Task: estimate the DFT (r2SCAN) result for a neutral Si vacancy (site 3 of 3) in a sheet of SiAs (36-atom cell).
Answer: EA 4.72 eV

Q: What does AK13 give for Hf substituting for Li in ferroelectric LiNbO3 [R3c] (1 in 8)?
A: The net magnetic moment of the simulation cell (spin only) is 3.004 μ_B and the maximum local spin moment is 0.482 μ_B.